{"compound": "Cs₂IrOCl₅", "space_group": "Cmcm", "system": "(001)-oriented surface, 12.9-Å-thick slab", "method": "PBEsol", "E_vac − E_VBM [eV]": 6.13}
{"compound": "CoAs2O6", "space_group": "P-31m", "system": "(10-11) surface, 12.1 Å film", "method": "EV93", "remark": "not the ground state", "E_vac − E_VBM [eV]": 5.98}
{"compound": "In₂Ga₃P₄As", "space_group": "Cm", "system": "(010)-oriented surface, 6.0-Å-thick slab", "method": "MS-PBEl", "E_vac − E_VBM [eV]": 5.25}
{"compound": "Cd₅S₃Te₂", "space_group": "Imm2", "system": "(100)-oriented surface, 8.6-Å-thick slab", "method": "PBEsol", "E_vac − E_VBM [eV]": 5.69}
{"compound": "K2MnGeF6", "space_group": "R-3", "system": "(10-10) surface, 7.0 Å film", "method": "PBEsol", "E_vac − E_VBM [eV]": 4.20}
{"compound": "FrTlCl₃", "system": "(110)-cut slab, thickness ≈ 8 Å, I substituted for the outermost Cl", "method": "mBEEF", "E_vac − E_VBM [eV]": 5.85}
{"compound": "TiSnPtS₆", "space_group": "Cm", "system": "2D sheet, 2-layer stack", "method": "LDA", "E_vac − E_VBM [eV]": 6.34}
{"compound": "RbLiHgF₆", "space_group": "P312", "system": "(11-20)-oriented surface, 5.4-Å-thick slab", "method": "HSE06", "E_vac − E_VBM [eV]": 8.79}
{"compound": "NaCl-type strontium sulfide", "system": "(110)-oriented surface, 6.3-Å-thick slab", "method": "TASK", "E_vac − E_VBM [eV]": 3.70}
{"compound": "RhPCl2", "space_group": "P3m1", "system": "sheet, 3 layers", "method": "r²SCAN+rVV10", "remark": "doubtful", "E_vac − E_VBM [eV]": 7.41}
{"compound": "LuH₂O₂Cl", "space_group": "P2₁/m", "system": "(010)-oriented surface, 6.9-Å-thick slab", "method": "HSE06", "E_vac − E_VBM [eV]": 8.20}
{"compound": "TlCdSbBr6", "space_group": "P312", "system": "(11-20) surface, 7.1 Å film", "method": "r2SCAN", "E_vac − E_VBM [eV]": 7.05}